Computed values

We ran r²SCAN on a neutral Si-on-Hg antisite in HgTl2SiSe4 in #121 (supercell size: 32 atoms) and found that its mean radial shift ⟨Δr⟩ of the defect's first neighbours (negative if inward) is -0.429 angstrom and its maximum host-atom displacement Δr_max is 0.671 angstrom.